Calculated properties

compound; symmetry; method; remark; longitudinal speed of sound in a polycrystal [km/s]
NiCo3; Pm-3m; PBEsol; doubtful; 6.491